First-principles data

| crystal | symmetry | method | remark | highest zone-center phonon [cm⁻¹] |
|---|---|---|---|---|
| InAsS | P21/m | PET-OMAD-S (machine-learned potential) | without LO-TO splitting | 265 |